Calculated properties

At the r2SCAN level, Ti4Ni3Pd9 (space group Amm2) shows a ρ of 9.85 g cm⁻³, an energy relative to the most stable decomposition products of 32 meV/atom, an atomization energy per atom of 4.93 eV/atom and a DOS at E$_{F}$ of 0.26 per eV per atom. According to r2SCAN, Mg4In34CrSnN40 (space group Pm) has a ρ of 6.40 g cm⁻³ and an atomization energy per atom of 3.75 eV/atom. At the PBEsol level, Hf$_{3}$V$_{2}$N$_{6}$ (space group R$\bar{3}$m) shows a ρ of 9.81 g cm⁻³, an energy relative to the most stable decomposition products of 111 meV/atom and a DOS at E$_{F}$ of 0.27 per eV per atom. According to r2SCAN, Na$_{2}$W$_{3}$S$_{4}$ (space group R$\bar{3}$) has a ρ of 7.21 g cm⁻³, an energy relative to the most stable decomposition products of 107 meV/atom and an atomization energy per atom of 4.98 eV/atom.